Simulation summary

FeNi<sub>4</sub>Cu<sub>3</sub> [I4/mmm, #139] by r²SCAN => real part of the dielectric constant at a wavelength of 633 nm -11, imaginary part of the dielectric function at 633 nm 22